Computed values

monoclinic Al₂O₅Ru (P2₁/c, #14)
functional: DFT-r2SCAN
ρ: 5.29 g/cc
formation energy with respect to competing phases: 23 meV atom⁻¹
E_coh: 5.95 eV atom⁻¹
total density of states (TDOS) at EF: 0.17 per eV per atom

orthorhombic CoCr₂Ga (Pmma, #51)
functional: DFT-r2SCAN
ρ: 7.74 g/cc
formation energy with respect to competing phases: 49 meV atom⁻¹
E_coh: 3.68 eV atom⁻¹
total density of states (TDOS) at EF: 0.46 per eV per atom

monoclinic O₇P₂Si (P2₁, #4), NM calculation
functional: DFT-r2SCAN
ρ: 3.42 g/cc
E_coh: 5.57 eV atom⁻¹
measured: O7P2Si (AIII, monoclinic, P21/c): density = 3.046 g/cm³ (single crystal, X-ray density, X-ray diffraction)

monoclinic HO₂Rh (P2₁/m, #11), NM calculation
functional: r2SCAN+rVV10
ρ: 6.10 g/cc
E_coh: 4.47 eV atom⁻¹